First-principles data

formula  symmetry  system  functional  result
SnSi2O6  C2, No. 5  -  PBE  lattice parameter a 9.355 Å; cell parameter along the b axis 4.958 Å; cell length c 5.759 Å; crystallographic density Dx 3.368 g/cm3; avg. NN distance rNN 1.668 Å; average distance from Sn to its 4 nearest neighbors 1.952 Å
cobalt monoaluminide  P6_3/mmc, No. 194  In-on-Al substitution, 5.56% In  PBEsol  lattice parameter a 2.699 Å; cell length c 7.683 Å; ⟨d⟩ from the doped site to its 12 NNs 2.645 Å; relative change in mean atomic volume 1.740 %
Hf2Zr3NbN6 (hafnium zirconium niobium nitride)  P3m1, No. 156  W-on-Nb substitution, 1 in 4  PBEsol  lattice parameter a 3.104 Å; cell length c 16.37 Å; ⟨d⟩ from the doped site to its 6 NNs 2.178 Å; relative change in mean atomic volume -0.275 %
MoSSe  C2/m, No. 12  -  PBE+D3(BJ)  lattice parameter a 25.47 Å; cell parameter along the b axis 3.211 Å; cell length c 5.549 Å; crystallographic density Dx 6.181 g/cm3; avg. NN distance rNN 2.439 Å; angle between the a and c axes of the conventional cell 101.4 degrees
InGa3AlBP6  P1  As substituting for P (site 5 of 6), 1 in 24  r2SCAN  lattice parameter a 5.413 Å; cell parameter along the b axis 6.542 Å; cell length c 7.604 Å; ⟨d⟩ from the doped site to its 4 NNs 2.438 Å; relative change in mean atomic volume 0.442 %
Ti2NbCN2  Immm, No. 71  -  PBEsol  lattice parameter a 3.029 Å; cell parameter along the b axis 4.295 Å; cell length c 9.138 Å; crystallographic density Dx 6.388 g/cm3; avg. NN distance rNN 2.131 Å; shortest nearest-neighbor distance 2.127 Å
KWN2F  Pmmm, No. 47  O-on-F substitution, 1 in 6  LDA  lattice parameter a 3.900 Å; cell parameter along the b axis 3.909 Å; cell length c 4.159 Å; ⟨d⟩ from the doped site to its 2 NNs 1.884 Å; relative change in mean atomic volume -0.263 %
Sc2ZnSnO6 (scandium zinc tin oxide)  R3, No. 146  vanadium-on-Sn substitution, 1 in 4  PBEsol  lattice parameter a 5.276 Å; cell length c 14.19 Å; ⟨d⟩ from the doped site to its 6 NNs 1.955 Å; relative change in mean atomic volume -1.478 %